Q: What does optB88-vdW give for a neutral vacant rhodium site in C15 CaRh2 (24-atom supercell)?
A: The DOS within ~0.4 eV of EF is 1.001 states/eV per atom.

Q: What does HSE12s give for MgScSe2 [P-3m1]?
A: The DOS within ~0.4 eV of EF is 0.293 states/eV per atom.

Q: What does HISS give for the (1 0 0) face of YGeS [I4/mmm, no. 139] (7.5 Å slab) (remark: doubtful: it includes the strain energy of another functional's geometry)?
A: The surface energy σ is 1.07 J m⁻².

Q: What does TASK give for strontium calcium hafnium oxide (Sr3Ca3HfO8) [C2/m, no. 12]?
A: The calculated Eg is 5.53 eV.

Q: What does r2SCAN meta-GGA give for the (0 1 0) face of CuGe2As3 [Imm2, no. 44] (17.7 Å slab)?
A: The mean distance to the closest neighbouring atom is 2.403 Å, the film thickness measured between the outermost atomic centers is 16.42 Å and the min. internuclear distance is 2.340 Å.

Q: What does EAM (force field) give for the (1 0 0) face of intermetallic Cu4Al [P2_1/m, no. 11] (8.4 Å slab)?
A: The surface energy σ is 1.48 J m⁻².

Task: estimate the HSE06 hybrid DFT result for the (1 1 0) face of palladium nickel telluride (Pd2NiTe4) [C2/m, no. 12] (7.6 Å slab).
Answer: DOS within ~0.2 eV of EF 0.359 states/eV per atom

Q: What does r2SCAN meta-GGA give for Zn4Hg4SeSTe6 [Cm, no. 8]?
A: The mean atomic volume is 30.0 Å³/atom.

Task: estimate the vdW-DF-cx result for germanium at the aluminum position (site 2 of 3) in scandium indium aluminum nitride (ScIn2Al3N6) [Cm, no. 8] (1 of 9 replaced) (remark: doubtful: it includes the strain energy of another functional's geometry).
Answer: energy of substitution 3.68 eV

Q: What does SCAN give for yttrium at the barium position in barium copper oxide (Ba2CuO3) [Immm, no. 71] (doped with 25% yttrium)?
A: The DOS within ~0.4 eV of EF is 0.251 states/eV per atom.

Task: estimate the HSE06 hybrid DFT result for intermetallic Ru2AgCuNi2 [Pm, no. 6].
Answer: DOS within ~0.4 eV of EF 0.379 states/eV per atom, electron spin polarization in an energy window around EF -36.42 % and largest local magnetic moment (spin contribution) 1.927 μ_B

Q: What does DFT (PBEsol) give for MgHgZnCdS4 [Cm, no. 8]?
A: The bulk modulus is 63 GPa.